- Na2HgSiS4 [I-42m], uniaxially strained by -3% along [110]: DFT (r2SCAN) calculated bandgap 1.64 eV
- orthorhombic Cd2SnO4: HISS calculated bandgap 3.17 eV
- Al2BNP2 [Cm], in the Ga2BNP2 lattice: DFT (LDA) calculated bandgap 0.30 eV
- VGaF6 [R-3], +2.25% biaxial strain in the (0001) plane, other dimensions held: LDA+U calculated bandgap 2.84 eV
- MgAl2O4 spinel, (110)-plane biaxial strain: -3%: mBJ calculated bandgap 7.65 eV
- Mg2CuGaTe4 [I-42m]: DSH calculated bandgap 2.23 eV
- Ta5Fe [P4/mmm], +1.2% biaxial strain in the (100) plane: HSEsol calculated bandgap 0.00 eV
- MgYSn2 [P4/mmm], +1.5% [001]/[110] shear strain: HISS calculated bandgap 0.00 eV